compound; space group; functional; remark; total magnetic moment per atom [μ_B/atom]
magnesium manganese cobalt hydride Mg3Mn2Co2H12; Pm, monoclinic; r2SCAN; the magnetic order is undecided; 0.48
β-silver mercury iodide; -; HSEsol; -; 0.00
barium calcium iron oxide BaCaFe4O8; P-31m, trigonal; r2SCAN; -; 0.00
neodymium mercury nitride Nd3HgN; Pm-3m, cubic; PBE; 4f moments left out; 0.00
Fe3Ge2Sb; P6/mmm, hexagonal; r2SCAN; -; 0.00
barium strontium niobium oxide Ba2SrNb2O8; C2/m, monoclinic; r2SCAN; -; 0.00
Al2TeO6; R3, rhombohedral; r2SCAN; -; 0.00
lutetium osmium iridium boride LuOsIrB2; C2/c, monoclinic; r2SCAN; -; 0.00
potassium lithium phosphide K2LiP; P63/mmc, hexagonal; r2SCAN+rVV10; -; 0.00
cadmium manganese sulfide Cd3Mn2S5; I-4m2, tetragonal; r2SCAN; -; 0.00
YbAu4 intermetallic; I4/m, tetragonal; PBE; -; 0.00
YFe2H3; R-3m; r2SCAN; -; 0.84